{"compound": "Hf₃IrAu₂Al₃(10-10) surface", "space_group": "P-62m", "system": "17.3 Å film", "method": "SG4", "DOS near EF (about ±0.2 eV) [states/eV per atom]": 0.530}
{"compound": "Pt₄AuSn(001) surface", "space_group": "P2₁/m", "system": "6.9 Å film", "method": "DFT (PBEsol)", "WF [eV]": 5.21}